{"compound": "monoclinic ZnGaInO4", "space_group": "P2/m, No. 10", "system": "H_i–N_O complex, Ga and Zn ordered in rows, charge 0, on the O site with 2 Ga at 1.90 Å and 2 Zn at 1.99 to 2.34 Å, atom: O with 1 Ga at 1.99 Å and 3 In at 2.19 to 2.28 Å, 2.2 Å from the defect", "method": "r2SCAN ΔSCF", "remark": "such values missed their lab check", "O 1s core-level shift relative to the same site in the perfect crystal [eV]": -0.21, "O 1s core-level binding energy shift relative to the average over O sites in the perfect crystal [eV]": -0.31, "initial-state contribution to the O 1s core-level shift relative to the same site in the perfect crystal [eV]": -0.14, "final-state term of the O 1s CLS (referenced to the equivalent site in the defect-free bulk) [eV]": -0.07}